Relaxed structures from a DFT study of CCHCHC(O)CCHCHC adsorbed on Pt(111)

They can include metastable forms and reference structures, such as a clean host or a free molecule. Learned potentials proposed many of the starting structures, and made any amorphous part.

A slab (C8H4OPt76), relaxed in rev-vdW-DF2 with the first 38 atoms held:
89
Lattice="12.1874 0 0 -6.0937 10.5546 0 0 0 25" pbc="T T F"
Pt 0 0 6
Pt 4.811 0.555 6
Pt 9.622 1.111 6
Pt 2.245 1.667 6
Pt 7.056 2.222 6
Pt -0.321 2.777 6
Pt 4.49 3.333 6
Pt 9.301 3.889 6
Pt 1.924 4.444 6
Pt 6.735 5 6
Pt -0.641 5.555 6
Pt 4.169 6.111 6
Pt -3.207 6.666 6
Pt 1.604 7.222 6
Pt 6.414 7.777 6
Pt -0.962 8.333 6
Pt 3.849 8.888 6
Pt -3.528 9.444 6
Pt 1.283 9.999 6
Pt 3.207 0.37 8.283
Pt 8.018 0.926 8.283
Pt 0.641 1.481 8.283
Pt 5.452 2.037 8.283
Pt 10.263 2.592 8.283
Pt 2.886 3.148 8.283
Pt 7.697 3.703 8.283
Pt 0.321 4.259 8.283
Pt 5.132 4.814 8.283
Pt -2.245 5.37 8.283
Pt 2.566 5.925 8.283
Pt 7.377 6.481 8.283
Pt 0 7.036 8.283
Pt 4.811 7.592 8.283
Pt -2.566 8.147 8.283
Pt 2.245 8.703 8.283
Pt -5.132 9.258 8.283
Pt -0.321 9.814 8.283
Pt 4.49 10.369 8.283
Pt 8.33 5.18 10.518
Pt 0.978 5.756 10.523
Pt 5.784 6.299 10.521
Pt -1.6 6.837 10.522
Pt 0.662 8.518 10.523
Pt -1.925 9.624 10.55
Pt 1.632 0.183 10.565
Pt 6.396 0.722 10.559
Pt 11.256 1.281 10.593
Pt 3.809 1.863 10.594
Pt 8.662 2.377 10.556
Pt 1.255 2.962 10.57
Pt 6.052 3.504 10.556
Pt -1.27 4.044 10.572
Pt 3.531 4.62 10.572
Pt 3.248 7.442 10.579
Pt -4.142 7.997 10.596
Pt 5.475 9.079 10.572
Pt 2.929 10.185 10.572
Pt 7.027 2.266 12.819
Pt 9.227 3.98 12.828
Pt 1.877 4.545 12.833
Pt 6.702 4.98 12.833
Pt -0.65 5.601 12.842
Pt 4.175 6.091 12.835
Pt -3.182 6.651 12.844
Pt 1.631 7.231 12.841
Pt 6.455 7.65 12.842
Pt -0.89 8.273 12.816
Pt 1.335 9.978 12.808
Pt -5.929 10.359 12.848
Pt 4.902 0.467 12.854
Pt 9.553 1.274 12.901
Pt 2.061 1.813 12.933
Pt -0.462 2.918 13.009
Pt 3.84 8.807 13.043
Pt -3.389 9.361 13.031
Pt 4.468 3.355 13.068
C 4.556 10.392 13.938
C 3.746 1.777 14.002
C 0.855 0.993 14.407
C 10.603 0.949 14.838
C -0.346 1.782 14.827
C 4.022 0.673 14.863
C -3.122 10.166 14.986
C 1.598 0.142 15.396
H 4.822 0.718 15.61
H 9.882 1.037 15.656
H -0.225 2.468 15.676
H -2.819 9.365 15.674
O -4.975 10.419 16.483

A slab (C8H4OPt76), relaxed in rev-vdW-DF2 with the first 38 atoms held:
89
Lattice="12.1874 0 0 -6.0937 10.5546 0 0 0 25" pbc="T T F"
Pt 0 0 6
Pt 4.811 0.555 6
Pt 9.622 1.111 6
Pt 2.245 1.667 6
Pt 7.056 2.222 6
Pt -0.321 2.777 6
Pt 4.49 3.333 6
Pt 9.301 3.889 6
Pt 1.924 4.444 6
Pt 6.735 5 6
Pt -0.641 5.555 6
Pt 4.169 6.111 6
Pt -3.207 6.666 6
Pt 1.604 7.222 6
Pt 6.414 7.777 6
Pt -0.962 8.333 6
Pt 3.849 8.888 6
Pt -3.528 9.444 6
Pt 1.283 9.999 6
Pt 3.207 0.37 8.283
Pt 8.018 0.926 8.283
Pt 0.641 1.481 8.283
Pt 5.452 2.037 8.283
Pt 10.263 2.592 8.283
Pt 2.886 3.148 8.283
Pt 7.697 3.703 8.283
Pt 0.321 4.259 8.283
Pt 5.132 4.814 8.283
Pt -2.245 5.37 8.283
Pt 2.566 5.925 8.283
Pt 7.377 6.481 8.283
Pt 0 7.036 8.283
Pt 4.811 7.592 8.283
Pt -2.566 8.147 8.283
Pt 2.245 8.703 8.283
Pt -5.132 9.258 8.283
Pt -0.321 9.814 8.283
Pt 4.49 10.369 8.283
Pt 1.61 0.198 10.513
Pt 1.274 2.993 10.54
Pt 6.078 3.518 10.547
Pt 3.515 4.638 10.535
Pt -1.562 6.87 10.535
Pt -4.141 7.959 10.519
Pt 5.466 9.067 10.531
Pt -1.881 9.619 10.524
Pt 6.445 0.718 10.579
Pt 11.194 1.297 10.576
Pt 3.867 1.863 10.565
Pt 8.626 2.411 10.592
Pt -1.318 4.078 10.582
Pt 8.365 5.175 10.55
Pt 0.975 5.773 10.56
Pt 5.806 6.279 10.571
Pt 3.23 7.404 10.572
Pt 2.89 10.196 10.59
Pt 0.73 8.514 10.668
Pt 4.742 0.49 12.824
Pt 2.228 1.642 12.818
Pt -0.261 2.78 12.828
Pt -0.633 5.59 12.837
Pt 4.413 6.136 12.834
Pt -3.128 6.708 12.828
Pt 6.533 7.82 12.832
Pt 3.936 8.898 12.82
Pt -3.493 9.446 12.812
Pt -6.033 10.538 12.83
Pt 9.753 1.185 12.932
Pt 6.784 2.238 12.857
Pt 4.36 3.368 12.889
Pt 1.856 4.412 12.898
Pt 6.905 5.024 12.902
Pt -0.916 8.327 12.868
Pt 9.415 3.911 13.011
Pt 1.677 7.202 13.118
Pt 1.312 9.919 13.069
C 7.96 1.032 13.973
C 2.736 5.753 14.05
C 7.064 3.598 14.4
C 4.492 4.08 14.85
C 3.918 5.491 14.83
C 8.755 1.814 14.871
C 8.456 3.275 14.857
C 5.96 4.016 15.351
H 3.88 3.393 15.461
H 4.265 6.203 15.589
H 9.353 1.386 15.681
H 8.863 3.859 15.692
O 6.205 4.311 16.509

A slab (C8H4OPt76), relaxed in rev-vdW-DF2 with the first 38 atoms held:
89
Lattice="12.1874 0 0 -6.0937 10.5546 0 0 0 25" pbc="T T F"
Pt 0 0 6
Pt 4.811 0.555 6
Pt 9.622 1.111 6
Pt 2.245 1.667 6
Pt 7.056 2.222 6
Pt -0.321 2.777 6
Pt 4.49 3.333 6
Pt 9.301 3.889 6
Pt 1.924 4.444 6
Pt 6.735 5 6
Pt -0.641 5.555 6
Pt 4.169 6.111 6
Pt -3.207 6.666 6
Pt 1.604 7.222 6
Pt 6.414 7.777 6
Pt -0.962 8.333 6
Pt 3.849 8.888 6
Pt -3.528 9.444 6
Pt 1.283 9.999 6
Pt 3.207 0.37 8.283
Pt 8.018 0.926 8.283
Pt 0.641 1.481 8.283
Pt 5.452 2.037 8.283
Pt 10.263 2.592 8.283
Pt 2.886 3.148 8.283
Pt 7.697 3.703 8.283
Pt 0.321 4.259 8.283
Pt 5.132 4.814 8.283
Pt -2.245 5.37 8.283
Pt 2.566 5.925 8.283
Pt 7.377 6.481 8.283
Pt 0 7.036 8.283
Pt 4.811 7.592 8.283
Pt -2.566 8.147 8.283
Pt 2.245 8.703 8.283
Pt -5.132 9.258 8.283
Pt -0.321 9.814 8.283
Pt 4.49 10.369 8.283
Pt 1.598 0.171 10.534
Pt 1.265 2.921 10.512
Pt -1.302 4.059 10.518
Pt 3.527 4.644 10.546
Pt 8.34 5.203 10.538
Pt 0.942 5.714 10.512
Pt -4.159 7.979 10.528
Pt 6.437 0.721 10.569
Pt 11.166 1.27 10.582
Pt 3.873 1.834 10.564
Pt 8.651 2.385 10.568
Pt 6.105 3.523 10.55
Pt 5.754 6.31 10.552
Pt -1.587 6.898 10.592
Pt 3.213 7.406 10.563
Pt 0.656 8.511 10.569
Pt 5.424 9.082 10.56
Pt -1.885 9.648 10.613
Pt 2.866 10.17 10.613
Pt 0.051 0.007 12.842
Pt 2.258 1.64 12.834
Pt 6.938 2.406 12.835
Pt -0.345 2.737 12.833
Pt 4.422 3.412 12.833
Pt 9.278 3.904 12.811
Pt 1.875 4.297 12.805
Pt 6.729 5.107 12.838
Pt -0.717 5.456 12.835
Pt -3.194 6.692 12.845
Pt 1.524 6.952 12.795
Pt 6.497 7.826 12.827
Pt -3.485 9.457 12.848
Pt 1.322 9.838 12.94
Pt 4.823 0.64 12.967
Pt 9.672 1.123 13.046
Pt 4.205 6.113 13.015
Pt -0.929 8.278 13.021
Pt 3.944 8.908 12.983
C 7.925 0.926 13.955
C 3.106 7.466 14
C 0.371 9.049 14.587
C 6.96 1.53 14.817
C 5.611 0.881 14.944
C 2.14 7.258 15.055
C 0.989 8.007 15.352
C -0.494 9.995 15.388
H 4.922 1.473 15.557
H 7.251 2.278 15.563
H 2.337 6.395 15.702
H 0.457 7.735 16.272
O -1.146 9.629 16.355

A slab (C8H4OPt76), relaxed in rev-vdW-DF2 with the first 38 atoms held:
89
Lattice="12.1874 0 0 -6.0937 10.5546 0 0 0 25" pbc="T T F"
Pt 0 0 6
Pt 4.811 0.555 6
Pt 9.622 1.111 6
Pt 2.245 1.667 6
Pt 7.056 2.222 6
Pt -0.321 2.777 6
Pt 4.49 3.333 6
Pt 9.301 3.889 6
Pt 1.924 4.444 6
Pt 6.735 5 6
Pt -0.641 5.555 6
Pt 4.169 6.111 6
Pt -3.207 6.666 6
Pt 1.604 7.222 6
Pt 6.414 7.777 6
Pt -0.962 8.333 6
Pt 3.849 8.888 6
Pt -3.528 9.444 6
Pt 1.283 9.999 6
Pt 3.207 0.37 8.283
Pt 8.018 0.926 8.283
Pt 0.641 1.481 8.283
Pt 5.452 2.037 8.283
Pt 10.263 2.592 8.283
Pt 2.886 3.148 8.283
Pt 7.697 3.703 8.283
Pt 0.321 4.259 8.283
Pt 5.132 4.814 8.283
Pt -2.245 5.37 8.283
Pt 2.566 5.925 8.283
Pt 7.377 6.481 8.283
Pt 0 7.036 8.283
Pt 4.811 7.592 8.283
Pt -2.566 8.147 8.283
Pt 2.245 8.703 8.283
Pt -5.132 9.258 8.283
Pt -0.321 9.814 8.283
Pt 4.49 10.369 8.283
Pt 3.877 1.858 10.543
Pt 1.292 2.935 10.53
Pt -1.275 4.059 10.532
Pt 3.547 4.62 10.524
Pt 0.961 5.729 10.509
Pt 3.209 7.379 10.498
Pt 0.649 8.554 10.547
Pt 2.856 10.217 10.505
Pt 1.609 0.159 10.601
Pt 6.424 0.755 10.579
Pt 11.239 1.257 10.596
Pt 8.674 2.415 10.554
Pt 6.126 3.578 10.579
Pt 8.341 5.206 10.574
Pt 5.81 6.327 10.627
Pt -1.609 6.861 10.561
Pt -4.188 7.971 10.594
Pt 5.458 9.061 10.571
Pt -1.948 9.643 10.571
Pt 3.691 8.883 12.68
Pt 2.28 1.682 12.836
Pt 7.049 2.302 12.841
Pt -0.282 2.783 12.84
Pt 9.338 3.9 12.828
Pt 1.944 4.412 12.818
Pt -0.573 5.52 12.819
Pt 4.101 6.075 12.817
Pt 1.57 7.17 12.796
Pt -0.851 8.391 12.824
Pt 4.851 0.603 12.865
Pt 9.651 1.198 12.948
Pt 4.5 3.348 12.851
Pt -3.023 6.712 12.85
Pt 0.037 0.054 12.985
Pt -3.429 9.441 12.969
Pt 6.736 5.012 13.063
Pt 6.161 7.906 13.072
Pt 1.253 10.081 13.116
C 7.381 6.641 13.991
C 3.035 10.168 14.057
C 6.038 9.382 14.661
C -3.778 7.162 14.834
C -3.641 8.654 14.941
C -4.841 9.437 15.424
C 3.586 9.87 15.351
H -2.766 8.935 15.541
H -3.277 6.54 15.584
C 4.897 9.522 15.573
H 2.908 9.905 16.212
O -4.746 10.121 16.434
H 5.167 9.369 16.623
